{"compound": "a single Cu adatom on Al(111) with Ru in a quarter of its top layer", "method": "r²SCAN+rVV10", "remark": "the added element's arrangement is assumed", "nearest-neighbour distance to Al at the saddle point for the most facile hop [Å]": 2.32, "transition-state height above the clean surface's topmost atom, for the lowest-barrier hop [Å]": 1.56, "adatom spin moment magnitude (Hirshfeld) at the lowest-barrier hopping saddle point [μ_B]": 0.00}